At the PBEsol level, ordered Sc0.5In0.5N (P4/mmm) ((1,1) superlattice) shows an electron effective mass m* of 0.11 m_0.